First-principles data

- Sn3S4Se2 [C2/m, No. 12]: HSE06@PBE calculated band gap 1.55 eV
- MnAl6 [Cmcm, No. 63], antimony replacing aluminum (Sb_Al) (site 1 of 3), 1 in 24: DFT (PBEsol) substitution energy 0.86 eV
- zircon-type YbAsO4: MACE-MPA-0 (machine-learned potential) bulk modulus 87 GPa
- NaAgIn2Te4 [I-42m, No. 121]: PET-OMat-S+D3(BJ) (machine-learned potential) bulk modulus 32 GPa
- Ta2Ru3IrAl2 [P4mm], neutral Ta-on-Al antisite (next to 8 Ru), 32-atom cell: DFT (PBEsol) density of states within about 0.4 eV of the Fermi level 0.611 states/eV per atom
- delafossite CuAlO2 [R-3m, No. 166], bismuth replacing copper (Bi_Cu), 1 in 13: TM net spin moment of the cell 2 μB, largest spin moment on one atom 0.417 μB
- Nb5V(0 1 0) [C2/m, No. 12], 20.4 Å film: HSE12s work function 4.66 eV
- HfPtCuIn(1 1 0) [F-43m, No. 216], 9.1 Å film: DFT (PBEsol) work function 4.30 eV
- CsH4AlO2F4 [C2/c], neutral Al interstitial, 24-atom cell, from the pure elements: r2SCAN+D3(BJ)-ATM formation energy 1.71 eV
- BaCuZn2(11-20) [R3m, No. 160], 4.3 Å film: PET-OMat-S (machine-learned potential) surface energy 0.62 J/m²
- MnAlTe4 [P2/m, No. 10], sheet, 2 layers: optB88-vdW (remark: doubtful) density of states within about 0.2 eV of the Fermi level 0.443 states/eV per atom
- Mn2CoAl [F-43m], Rh substituting for Co, 1 in 8: r2SCAN meta-GGA net spin moment of the cell 64 μB, largest spin moment on one atom 3.710 μB
- CrPd2Au6(0 0 1) [C2/m, No. 12], 12.1 Å film: HSE06 hybrid DFT (remark: not the ground state) density of states within about 0.2 eV of the Fermi level 0.288 states/eV per atom, spin polarisation near the Fermi level 3.47 %, largest spin moment on one atom 4.009 μB
- Li2SrPH [Cmcm, No. 63]: DFT (PBEsol) bulk modulus 43 GPa
- CuP2O4H4 [P21/c], neutral O vacancy (site 2 of 2), 44-atom cell: HSE06+D3(BJ) (remark: doubtful) calculated widest gap near the Fermi level 3.087 eV
- CaMnRhP2(1 0 0) [I-4m2, No. 119], 3.9 Å film: MS-B86bl electron affinity 3.11 eV